Simulation summary

At the GGA-PBE level, wurtzite CdTe (P6₃mc) (-3% isotropic strain within the (0001) plane) shows an out-of-plane strain ε_⊥ for the (0001) orientation of 2.257 %.